r2SCAN predicts that NiP2Zr2 (space group P63/mmc) has a phonon energy below which half of the resistivity at 77 K lies of 18 meV.
r2SCAN predicts that C3Hf2Nb (space group P-3m1) has a phonon energy below which half of the resistivity at 77 K lies of 17 meV.
PBEsol with spin–orbit coupling gives Ag3SnTe4 (space group I-42m) a phonon energy below which half of the resistivity at 77 K lies of 4.2 meV.
r2SCAN gives Sc2AsS (space group R-3m) a phonon energy below which half of the resistivity at 77 K lies of 22 meV.
r2SCAN predicts that AgMg2Sc2 (space group I4/mmm) has a phonon energy below which half of the resistivity at 77 K lies of 5.2 meV.
r2SCAN gives Ho2Ni2Pb (space group Cmmm) a phonon energy below which half of the resistivity at 77 K lies of 8.8 meV.
PBEsol with spin–orbit coupling predicts that YAgSb2 (space group P4/nmm) has a phonon energy below which half of the resistivity at 77 K lies of 13 meV.
PBEsol with spin–orbit coupling predicts that Cr3Si-type Nb3Sb has a phonon energy below which half of the resistivity at 77 K lies of 20 meV.